DFT results

The reaction CoCp(CO)2 → Co(C5H5)(CO)* + CO* (dissociative adsorption) on bare Ni(111) (0.83 nm² cell) was studied in RPBE//r2SCAN+rVV10 (remark: not checked against measurements), where its ΔE_ads before reaction (negative if bound) equals -0.37 eV, its reaction energy relative to the separated reactants equals -1.05 eV and its reaction energy ΔE, separated reactants → product, at the most favorable site found equals -1.22 eV.
An In atom (neighbours O at 2.08, 2.12, 2.14 and 2.20 Å; nearest metal Ga at 3.01 Å; 5.13 Å from the defect) with the most spin in its sphere at an O vacancy holding one H (charge 0; as H on metal; the missing O was bonded to 2 Ga and 2 Zn; nearest metals Zn at 1.7 Å, Zn at 2.0 Å, Ga at 2.2 Å, Ga at 2.4 Å and Zn at 3.4 Å) in amorphous InGaZnO4 was studied in LAK on r2SCAN geometries (remark: not checked against measurements; a learned potential made the glass; the isotropic part lacks core polarization; this form is never the stable one in HSE06), where its isotropic hyperfine constant A_iso of ¹¹⁵In equals 1299 MHz, its smallest-magnitude eigenvalue of the In-115 hyperfine matrix equals 1216 MHz, its A_mid(¹¹⁵In) (hyperfine principal value of intermediate magnitude) equals 1220 MHz and its ¹¹⁵In hyperfine coupling tensor principal component (largest in magnitude) equals 1462 MHz.
Within LAK on r2SCAN geometries, an O atom (bonded to 1 In and 2 Zn; 2.76 Å from the defect) at interstitial H (charge +1; as a hydroxyl; nearest metals Zn at 2.4 Å, Zn at 2.4 Å, Zn at 2.6 Å, Zn at 2.6 Å and In at 2.7 Å) in amorphous In-Zn oxide (In:Zn = 1:5) (remark: such values missed their lab check; a learned potential made the glass) is found to have a ¹⁷O quadrupolar coupling constant C_Q of 2.81 MHz.
Within r2SCAN + T-matrix, the point defect Cr_Si in β-SiC (neutral, 2 unpaired electrons) (remark: not checked against measurements; leaves out scattering by the defect's spin or reorientation) is found to have a lowest phonon scattering resonance frequency (sharp or broad) from phase-shift analysis of 7.1 THz.
Within HSE06-D3(BJ)//r2SCAN+rVV10 with a ωB97M-V cluster correction, the etch step (*O)3Si(OH) + HF(g) + NH3(g) → (*O)2SiF(OH) + *OH + NH3(g) (HF breaking the Si-O back bond, with NH3 as the proton's relay) on α-quartz SiO₂(101̄0) with 7.6 vicinal silanols per nm² (1.31 nm² cell) (remark: r2SCAN+rVV10 missed its lab check on barriers; a higher saddle may lie on the way; a proton is already shared or passed in the adsorbed state) is found to have a forward barrier from the adsorbed state of 1.87 eV.
Within DFT-r2SCAN, an O atom (bonded to 4 In; 3.63 Å from the defect) at an O vacancy holding two H (charge +2; as one H on metal and a hydroxyl; the missing O was bonded to 3 In; nearest metals In at 2.0 Å, In at 2.3 Å, In at 2.7 Å, Zn at 2.8 Å and In at 3.5 Å) in a-In-Zn-O (cation ratio In:Zn = 5:1) (remark: not checked against measurements; a learned potential made the glass; without the cell's charged background, about 0.2 eV higher per unit of positive charge; with the core hole its sign may differ) is found to have an initial-state contribution to the O 1s binding energy shift from the average over O atoms in the defect-free film of 0.26 eV and a ΔEB(O 1s, initial state) with respect to the same site in the defect-free cell of 0.15 eV.
Within HISS, the point defect V_Ga in zincblende GaSb in F4̄3m, no. 216 (net spin 1 μB at charge -2 and 0 μB at charge -3) (remark: such values missed their lab check) is found to have an Eem^vert (e⁻ capture, initial q = -2) of 0.35 eV, a vertical photoionization energy for electron emission from charge state -3 of 0.62 eV, a vertical photoluminescence energy for hole capture at charge -3 of 0.46 eV and a Franck-Condon photoionization energy for hole release from charge -2 of 0.73 eV.
Within r2SCAN+rVV10, the band of the antisymmetric Ti-Cl stretch of Cl bonded to Ru and Ti (one mode per cell) at the reacting site before the step TiCl2* → TiCl* + Cl* (earlier: TiCl4 dissociates at its bond to Cl, then the fragment gives Cl to the face) on bare Ru(0001) (1.0 nm² cell) (remark: such values missed their lab check in r2SCAN+rVV10) is found to have a wave number (harmonic) of 384 cm^-1.